Computed values

| Formula | Case | Method | VBM depth below vacuum [eV] |
|---|---|---|---|
| hexagonal barium bromide(10-10) | 21.9 Å thick | r2SCAN | 6.94 |